Simulation summary

We ran GGA-PBEsol on Cd₄SeS₂Te (Pmm2) and found that its bulk modulus is 54 GPa.